DFT results

Zn₃Mg₂S₂O₃ (space group P1, triclinic)
functional: PBEsol
relative permittivity ε_r (electronic contribution, averaged over directions): 4.885
static refractive index n(0) averaged over directions: 2.210

Sn₂MgCa₂BaO₈ (space group P-3, trigonal)
functional: PBEsol
relative permittivity ε_r (electronic contribution, averaged over directions): 3.947
static refractive index n(0) averaged over directions: 1.987
birefringence (n_e − n_o): 0.065

BiSb₃S₆ (space group P2₁/m, monoclinic)
functional: PBEsol
remark: doubtful
relative permittivity ε_r (electronic contribution, averaged over directions): 14.93
static refractive index n(0) averaged over directions: 3.864

ordered Rb₀.₅Li₀.₅Cl (space group P4/nmm, tetragonal)
functional: PBEsol
relative permittivity ε_r (electronic contribution, averaged over directions): 2.617
static refractive index n(0) averaged over directions: 1.618

BaCa3Au2O4Cl2 (space group Pm)
functional: PBEsol
relative permittivity ε_r (electronic contribution, averaged over directions): 4.175
static refractive index n(0) averaged over directions: 2.043

wolframite-type gallium tantalate
functional: SOGGA
relative permittivity ε_r (electronic contribution, averaged over directions): 5.061
static refractive index n(0) averaged over directions: 2.250

Ga₂AlSi₃P₃ (space group Cm, monoclinic)
functional: PBEsol
relative permittivity ε_r (electronic contribution, averaged over directions): 11.29
static refractive index n(0) averaged over directions: 3.360

Cu₃Sc₃Se₄S₂ (space group Cm, monoclinic)
functional: PBEsol
remark: doubtful
relative permittivity ε_r (electronic contribution, averaged over directions): 12.34
static refractive index n(0) averaged over directions: 3.513

zinc-blende aluminum phosphide
functional: SOGGA11
remark: doubtful
relative permittivity ε_r (electronic contribution, averaged over directions): 8.714
static refractive index n(0) averaged over directions: 2.952
experiment: electronic permittivity = 7.5 (zinc-blende), refractive index = 3 (zincblende, 300 K)

ordered Na₀.₇₅Li₀.₂₅O (space group Cm, monoclinic)
functional: PBEsol
relative permittivity ε_r (electronic contribution, averaged over directions): 2.543
static refractive index n(0) averaged over directions: 1.595

In₃Y₃Se₂S₄ (space group P1, triclinic)
functional: r2SCAN
remark: doubtful: this method may have relaxed the cell to another structure than the given one
relative permittivity ε_r (electronic contribution, averaged over directions): 7.280

BiMgBaH (space group P4/nmm, tetragonal)
functional: EV93
remark: doubtful
relative permittivity ε_r (electronic contribution, averaged over directions): 10.04
static refractive index n(0) averaged over directions: 3.169

Pb₂LiNaS₃ (space group Cm, monoclinic)
functional: PBEsol
remark: doubtful
relative permittivity ε_r (electronic contribution, averaged over directions): 7.410
static refractive index n(0) averaged over directions: 2.722

SrCsTeF (space group P4/nmm, tetragonal)
functional: PBEsol
remark: doubtful
relative permittivity ε_r (electronic contribution, averaged over directions): 5.172
static refractive index n(0) averaged over directions: 2.274

Mg3HgTeSe3 (space group R3m)
functional: PBEsol
remark: doubtful
relative permittivity ε_r (electronic contribution, averaged over directions): 6.571
static refractive index n(0) averaged over directions: 2.563

HgAlBSnO₆ (space group R3, rhombohedral)
functional: PBEsol
relative permittivity ε_r (electronic contribution, averaged over directions): 4.435
static refractive index n(0) averaged over directions: 2.106

SnMgK₂Te₄ (space group I-42m, tetragonal)
functional: SOGGA
remark: doubtful
relative permittivity ε_r (electronic contribution, averaged over directions): 7.960
static refractive index n(0) averaged over directions: 2.821

TiBaP₂O₈ (space group P-3, trigonal)
functional: EV93
relative permittivity ε_r (electronic contribution, averaged over directions): 3.564
static refractive index n(0) averaged over directions: 1.888
birefringence (n_e − n_o): -0.073

TlBeSbCl₆ (space group P3, trigonal)
functional: EV93
relative permittivity ε_r (electronic contribution, averaged over directions): 3.262
static refractive index n(0) averaged over directions: 1.806
birefringence (n_e − n_o): -0.108

Lu₃TeSe₂H₃ (space group R32, rhombohedral)
functional: PBEsol
relative permittivity ε_r (electronic contribution, averaged over directions): 10.41
static refractive index n(0) averaged over directions: 3.227

CdBaOS (space group P6₃mc, hexagonal)
functional: HLE16
relative permittivity ε_r (electronic contribution, averaged over directions): 3.797
static refractive index n(0) averaged over directions: 1.949
birefringence (n_e − n_o): -0.144

CaTlInPbBr6 (space group R3)
functional: PBEsol
relative permittivity ε_r (electronic contribution, averaged over directions): 4.362
static refractive index n(0) averaged over directions: 2.089

Al₃Au₃SeS₅ (space group Cm, monoclinic)
functional: PBEsol
relative permittivity ε_r (electronic contribution, averaged over directions): 8.232
static refractive index n(0) averaged over directions: 2.869

In₂CaAs₂O₇ (space group R32, rhombohedral)
functional: r2SCAN
relative permittivity ε_r (electronic contribution, averaged over directions): 3.260
static refractive index n(0) averaged over directions: 1.806